Calculated properties

crystal; space group; system; theory; theoretical band gap [eV]
orthorhombic AlBP2; Pmc2_1; -; GGA-PBEsol; 0.25
rhombohedral ScAgTe2; R3m; -; evGW0@r2SCAN; 1.40
orthorhombic Cs3H2F; Fmmm; -; r2SCAN+D3(BJ)-ATM; 2.98
cubic Ta2WCo; Fm-3m; on the lattice of Ta2WRu; HSE; 0.00